First-principles data

compound & space group & case & functional & remark & result & lab value \\
\hline
monoclinic ZrSn$_3$C$_4$ & Pm, #6 & P = 3 GPa & DFT-PBEsol & - & density of states within about 0.2 eV of the Fermi level 0.298 states/eV per atom & - \\
tetragonal CaNi$_2$P$_2$ & I4/mmm, #139 & +3.6% [001] uniaxial strain, lateral dimensions fixed & DFT-r2SCAN & - & density of states within about 0.2 eV of the Fermi level 0.452 states/eV per atom & - \\
tetragonal GdNi$_9$Si$_2$ & I4$_1$/amd, #141 & - & PBE+U & - & lattice constant a 9.775 Å; lattice constant c 6.170 Å & - \\
Cs4HfGeCl12 & R-3m & - & DFT-r2SCAN & - & lowest optical phonon at the zone centre (negative if imaginary) 26.35 cm⁻¹; mean electronic relative permittivity 2.755; long-wavelength refractive index (mean over directions) 1.660 & - \\
GeSi2 & P3m1 & +2% uniaxial strain along [0001] & GW (G0W0 from PBE) & - & calculated smallest direct gap 1.825 eV & - \\
Al4B3P7 & Cm & - & DFT-PBE & - & volume 16.5 Å³/atom & - \\
Ge & Ia-3 & at 2.5 GPa & DFT-PBE & - & density of states within about 0.2 eV of the Fermi level 0.200 states/eV per atom & - \\
orthorhombic EuZnS$_2$ & Pnma, #62 & - & PBE+U & - & lattice constant a 7.054 Å; lattice constant b 3.913 Å; lattice constant c 13.24 Å & - \\
tetragonal ZrWTe$_8$ & P422, #89 & - & revPBE & - & density of states within about 0.2 eV of the Fermi level 0.273 states/eV per atom & - \\
orthorhombic MgZn$_5$Se$_6$ & Pmm2, #25 & - & PET-OMAD-S (machine-learned potential) & - & formation energy -0.76 eV/atom & - \\
orthorhombic InAl$_2$As$_2$Sb & Imm2, #44 & - & DFT-PBEsol & - & hole mass (harmonic mean over directions) 0.114 m_e & - \\
NdRh3C & Pm-3m & -1.5% biaxial strain in the (001) plane & PET-OMat-S (machine-learned potential) & - & energy relative to the unstrained cell 4.883 meV/atom; mean in-plane stress, positive in tension -3.520 GPa & - \\
Cs2HgInF6 & Fm-3m & at 3 GPa & DFT-PBEsol & - & volume 18.5 Å³/atom & - \\
2H-SiC & - & +1% [0001] uniaxial strain, lateral dimensions fixed & GFN1-xTB (tight binding) & - & calculated smallest direct gap 4.148 eV & unstrained SiC (3C, F-43m): smallest direct gap = 6.0 eV (298 K) \\
trigonal InGa$_3$Te$_4$ & P3m1, #156 & - & r2SCAN+D3(BJ) & - & hole mass (harmonic mean over directions) 0.220 m_e & - \\
InGa3As4 & R3m & - & DFT-PBE & - & volume 25.2 Å³/atom & - \\
tetragonal NbNi$_4$ & I4/m, #87 & - & DFT-r2SCAN & doubtful: it includes the strain energy of another functional's geometry & formation energy -0.15 eV/atom & - \\
rhombohedral Cu$_2$Ni$_3$SbO$_8$ & R-3m, #166 & - & CHGNet 0.3.0 (machine-learned potential) & without LO-TO splitting & highest zone-center phonon 502 cm-1 & - \\
trigonal W$_2$S$_3$Te & P3m1, #156 & - & vdW-DF-cx & doubtful: the gap is so narrow that the bands may be crossed or inverted & calculated smallest direct gap 0.638 eV & - \\
orthorhombic AlBN$_2$ & Pmma, #51 & P = 1.5 GPa & rev-vdW-DF2 & - & longest distance from N to its first shell of neighbours 1.538 Å; change in volume -4.694 % & - \\
rhombohedral Ti$_2$CN & R-3m, #166 & - & DFT-PBE & - & volume 9.9 Å³/atom & - \\
trigonal Si$_2$CGe & P3m1, #156 & under biaxial strain of -1.5% in the (0001) plane & RPBE & - & density of states within about 0.4 eV of the Fermi level 0.200 states/eV per atom & - \\
triclinic HfZr$_3$Se$_8$ & P1, #1 & - & PBE0@PBE & - & calculated smallest direct gap 2.345 eV & - \\
rhombohedral Ta$_2$Nb$_2$C$_3$Si & R3m, #160 & under uniaxial strain of -1.5% in the [0001] direction & DFT (LDA) & - & lattice constant a 3.120 Å; lattice constant c 34.85 Å; density 10.38 g/cm³; mean distance to the nearest neighbour 2.239 Å; shortest distance from Si to its first shell of neighbours 2.749 Å; longest distance from Si to its first shell of neighbours 3.120 Å & - \\
Ge$_2$SSe & - & nanosheet & DFT-PBE & - & lattice constant a 3.847 Å; mean distance to the nearest neighbour 2.470 Å; height between the outermost atoms 2.502 Å; shortest distance from Ge to its first shell of neighbours 2.402 Å; longest distance from Ge to its first shell of neighbours 2.628 Å & - \\
Al4PSb3 & P-4m2 & - & SevenNet-0+D3(BJ) (machine-learned potential) & - & lowest optical phonon at the zone centre (negative if imaginary) 49.87 cm⁻¹ & - \\
tetragonal Li$_2$PbGa & P4/mmm, #123 & - & PET-OMAD-S (machine-learned potential) & without LO-TO splitting & highest zone-center phonon 346 cm-1 & - \\
rock-salt CrC & - & - & MACE-MPA-0 (machine-learned potential) & - & volume 8.1 Å³/atom & - \\
monoclinic W$_4$S$_5$Se$_3$ & Cm, #8 & Cm ordering, 25% unlike pairs & HSE06@PBE & - & calculated smallest direct gap 1.925 eV & - \\
zinc-blende MnN & F-43m & - & PET-OMat-S (machine-learned potential) & without LO-TO splitting & highest zone-center phonon 550 cm-1 & - \\
cubic Co$_3$Fe & Pm-3m, #221 & - & DFT-PBEsol & - & density of states within about 0.2 eV of the Fermi level 1.116 states/eV per atom; spin polarisation near the Fermi level -53.71 %; shear modulus (Hill average) 97.70 GPa; Young's modulus (Hill average) 255.5 GPa; elastic constant C11 290.9 GPa; elastic constant C12 186.7 GPa & - \\
Co3Pd2Ge2Si3 & Cmmm & at 8 GPa & DFT-PBEsol & - & lattice constant a 3.928 Å; lattice constant b 22.66 Å; lattice constant c 2.706 Å; density 8.535 g/cm³; mean distance to the nearest neighbour 2.414 Å; shortest distance from Ge to its first shell of neighbours 2.391 Å & - \\